Task: estimate the r2SCAN, from the optical spectrum result for hexagonal LiCaPb (space group P-6m2).
Answer: free-carrier plasma frequency ωp 2.60 eV

Task: estimate the phonons alone in r2SCAN, at 300 K result for rhombohedral Ti3N2H2 (space group R-3m).
Answer: electron MFP at 300 K from r²SCAN 6.8 nm

Q: What does HSE06 give for Sr2P2S6 (space group P21/c)?
A: The computed band gap Eg is 4.25 eV.

Q: What does r2SCAN+rVV10 give for rhombohedral Cs3SbTe3 (space group R3m)?
A: The theoretical density is 4.66 g/cc, the energy relative to competing phases is 16 meV atom⁻¹ and the atomization energy per atom is 2.77 eV per atom.